Simulation summary

When orthorhombic NiCoFe2Ge8 in No. 71 is calculated with HSE06 (remark: doubtful), the energy of mixing from FeCoGe4 and FeNiGe4 in the Cmmm structure is 13.91 meV/atom.